DFT results

Within r2SCAN molecular dynamics, the recoil ejection of H from the surface of aminated m-HfO2(001) holding bridging NH2 and bridging OH at 3.8 and 3.8 per nm² respectively (kick along the outward normal to the H atom, which has 1 H-O bond to the surface and lies 1.39 Å below the highest atom, 1.06 nm² cell at 0 K, one trajectory after a recoil of 6.002 eV) is found to have a greatest force pulling the H back of 4.76 eV/Å, a rise of the H at the greatest force of 0.88 Å, an angle of its flight from the normal (as the H comes clear) of 59 degrees, a kinetic energy of its lateral motion (as the H comes clear) of 0.46 eV, a kinetic energy of the slab (as the H comes clear) of 0.26 eV and a largest displacement in the slab (as the H comes clear) of 0.32 Å.